compound  space group  system  functional  calculated electronic band gap [eV]
Al2In2N2PAs  Pmm2  -1% biaxial strain in the (100) plane  r2SCAN+D4  0.0